crystal, symmetry, functional, remark, result
CoCuAg8, Cmmm, EAM (force field), not the ground state, G_Hill 35.88 GPa; modulus of elasticity (Hill average) 97.29 GPa; ν (Hill average) 0.356; polycrystalline longitudinal sound velocity 3.971 km/s; transverse elastic wave velocity in the polycrystal 1.879 km/s; Debye characteristic temperature from elastic data 249.3 K
ordered Mg₀.₂₅Cd₀.₅Zn₀.₂₅O, No. 160, GGA-PBEsol, -, G_Hill 22.93 GPa; modulus of elasticity (Hill average) 64.41 GPa; second-order elastic constant C11 145.9 GPa; second-order elastic constant C12 85.94 GPa; second-order elastic constant C13 88.54 GPa; second-order elastic constant C33 210.2 GPa
BiScSe₃, No. 11, PET-OMAD-S (machine-learned potential), -, G_Hill 15.74 GPa; modulus of elasticity (Hill average) 40.64 GPa; ν (Hill average) 0.291; polycrystalline longitudinal sound velocity 2.958 km/s; transverse elastic wave velocity in the polycrystal 1.607 km/s; Debye characteristic temperature from elastic data 178.5 K
AlLiSe₂O₈, No. 12, SevenNet-0 (machine-learned potential), -, G_Hill 30.19 GPa; modulus of elasticity (Hill average) 70.59 GPa; ν (Hill average) 0.169; polycrystalline longitudinal sound velocity 4.620 km/s; transverse elastic wave velocity in the polycrystal 2.916 km/s; Debye characteristic temperature from elastic data 412.0 K
Y₃MgN, No. 221, WC, -, G_Hill 50.99 GPa; modulus of elasticity (Hill average) 125.6 GPa; second-order elastic constant C11 137.9 GPa; second-order elastic constant C12 48.02 GPa; second-order elastic constant C44 55.46 GPa; ν (Hill average) 0.232
CuLaSc₂, No. 99, PET-OMat-S (machine-learned potential), -, G_Hill 21.81 GPa; modulus of elasticity (Hill average) 57.42 GPa; second-order elastic constant C11 81.43 GPa; second-order elastic constant C12 33.06 GPa; second-order elastic constant C13 44.59 GPa; second-order elastic constant C33 62.16 GPa
Ti₂N₂O, No. 36, PET-OMAD-S (machine-learned potential), -, G_Hill 27.91 GPa; modulus of elasticity (Hill average) 76.67 GPa; ν (Hill average) 0.374; polycrystalline longitudinal sound velocity 6.959 km/s; transverse elastic wave velocity in the polycrystal 3.125 km/s; Debye characteristic temperature from elastic data 414.4 K
Cu₂GeO₂, No. 15, PET-MAD-S 1.6 (machine-learned potential), -, G_Hill 31.68 GPa; modulus of elasticity (Hill average) 83.27 GPa; ν (Hill average) 0.314; polycrystalline longitudinal sound velocity 4.383 km/s; transverse elastic wave velocity in the polycrystal 2.281 km/s; Debye characteristic temperature from elastic data 326.2 K
ordered Ba₀.₅Ca₀.₅MoO₄, No. 82, PET-OMAD-S (machine-learned potential), -, G_Hill 28.72 GPa; modulus of elasticity (Hill average) 75.56 GPa; max. Γ phonon freq. (computed cell) 877.0 cm^-1; formation energy referenced to the I41/a phases of CaMoO₄ and BaMoO₄ 30.75 meV atom⁻¹; ν (Hill average) 0.316; polycrystalline longitudinal sound velocity 4.758 km/s
Pd₂NbZr₃, No. 123, MACE-MPA-0 (machine-learned potential), -, G_Hill 24.56 GPa; modulus of elasticity (Hill average) 69.00 GPa; second-order elastic constant C11 153.7 GPa; second-order elastic constant C12 124.0 GPa; second-order elastic constant C13 103.8 GPa; second-order elastic constant C33 132.3 GPa
BiInY₂O₇, No. 40, GGA-PBEsol, -, G_Hill 70.12 GPa; modulus of elasticity (Hill average) 182.3 GPa; max. Γ phonon freq. (computed cell) 692.2 cm^-1; ν (Hill average) 0.300; polycrystalline longitudinal sound velocity 5.955 km/s; transverse elastic wave velocity in the polycrystal 3.182 km/s
MgBi2Te4, R-3m, SevenNet-l3i5+D3(BJ) (machine-learned potential), -, G_Hill 18.51 GPa; modulus of elasticity (Hill average) 47.59 GPa; second-order elastic constant C11 66.58 GPa; second-order elastic constant C12 24.02 GPa; second-order elastic constant C13 27.23 GPa; second-order elastic constant C33 46.67 GPa